{"compound": "Nb2Si", "space_group": "Pnma, #62", "method": "r²SCAN", "interband ε2 (3 eV)": 17, "interband ε2 (5 eV)": 11}
{"compound": "Hf2Ni2Ti", "space_group": "P4/mbm, #127", "method": "r²SCAN", "interband ε2 (0.5 eV)": 85, "interband ε2 (0.75 eV)": 69, "interband ε2 (1 eV)": 59, "interband ε2 (1.25 eV)": 45, "interband ε2 (1.5 eV)": 27, "interband ε2 (2 eV)": 17}
{"compound": "Au2BaGaGe", "space_group": "P4/nmm, #129", "method": "r²SCAN", "interband ε2 (3 eV)": 9.0, "interband ε2 (5 eV)": 5.9}
{"compound": "Ga3Ni4SiSr2", "space_group": "P-4m2, #115", "method": "r²SCAN", "interband ε2 (0.5 eV)": 77, "interband ε2 (0.75 eV)": 51, "interband ε2 (1 eV)": 35, "interband ε2 (1.25 eV)": 25, "interband ε2 (1.5 eV)": 21, "interband ε2 (2 eV)": 14}
{"compound": "AgBaPdSb2", "space_group": "I-4m2, #119", "method": "r2SCAN+rVV10", "interband ε2 (0.5 eV)": 21, "interband ε2 (0.75 eV)": 11, "interband ε2 (1 eV)": 11, "interband ε2 (1.25 eV)": 21, "interband ε2 (1.5 eV)": 17, "interband ε2 (2 eV)": 11}
{"compound": "Al2MgRh4Y", "space_group": "P4/mmm, #123", "method": "r²SCAN", "interband ε2 (3 eV)": 14, "interband ε2 (5 eV)": 7.8}
{"compound": "Bi2MgO5", "space_group": "Cmcm", "method": "r²SCAN", "interband ε2 (3 eV)": 1.9, "interband ε2 (5 eV)": 2.2}
{"compound": "Co3Ge2", "space_group": "P-6m2, #187", "method": "r²SCAN", "interband ε2 (0.5 eV)": 34, "interband ε2 (0.75 eV)": 43, "interband ε2 (1 eV)": 42, "interband ε2 (1.25 eV)": 28, "interband ε2 (1.5 eV)": 24, "interband ε2 (2 eV)": 20}
{"compound": "GaPt3Rh", "space_group": "Cmcm, #63", "method": "r²SCAN", "interband ε2 (3 eV)": 16, "interband ε2 (5 eV)": 6.2}
{"compound": "AcPdSb", "space_group": "P6_3/mmc, #194", "method": "r2SCAN+rVV10", "interband ε2 (3 eV)": 11, "interband ε2 (5 eV)": 8.3}
{"compound": "InPt2Y2", "space_group": "P4/mbm, #127", "method": "r²SCAN", "interband ε2 (3 eV)": 11, "interband ε2 (5 eV)": 5.7}
{"compound": "AcPt2Si2", "space_group": "P4/nmm, #129", "method": "r²SCAN", "interband ε2 (0.5 eV)": 55, "interband ε2 (0.75 eV)": 41, "interband ε2 (1 eV)": 29, "interband ε2 (1.25 eV)": 21, "interband ε2 (1.5 eV)": 15, "interband ε2 (2 eV)": 12}